DFT results

MACE-MPA-0 (machine-learned potential) run on ordered In0.875Ga0.125P0.75As0.25 [Pm, No. 6], neutral indium antisite on the phosphorus site (In_P) (site 4 of 6), 32 atoms per supercell, pure elements as reference finished: defect formation energy = 1.68 eV